| crystal | case | method | remark | free-surface segregation energy (interstitial, bulk MoSi₂ reference, solute on the MoSi₂ fracture face, negative = binding) [eV] |
|---|---|---|---|---|
| interstitial N at the coincidence interface of tetragonal MoSi2(110) with Ti(0001) | one solute atom per 0.71 nm², matched at 4:9 surface cells, rotated by 0.1°, Ti strained by 2.8% and 2.5% | r²SCAN | not checked against measurements; an idealized interface, with no sites tried inside the Ti; the conductor would break within itself first | -4.68 |
| hydrogen interstitial at the coincident-site interface joining the tetragonal polymorph of MoSi₂(110) to the Ti-terminated TiN(111) face | one solute atom per 0.71 nm², matched at 4:9 surface cells, rotated by 0.1°, TiN strained by 0.9% and 0.6% | r²SCAN | not checked against measurements; an idealized interface, with no sites tried inside the TiN; the conductor would break within itself first | -1.59 |
| interstitial N at the metastable form of the coincidence interface of tetragonal MoSi2(110) with O-terminated α-quartz SiO2(0001) | one solute atom per 1.59 nm², matched at 9:7 surface cells, rotated by 19°, SiO2 strained by 4.4% and 4% | r²SCAN | not checked against measurements; an idealized interface, with no sites tried inside the SiO2; the partner has distorted; the clean interface may be only metastable; may not be fully relaxed; the host has moments that may be an artifact; the conductor would break within itself first; the fracture surfaces are metastable; the bare oxygen-rich face may have a lower form | -3.85 |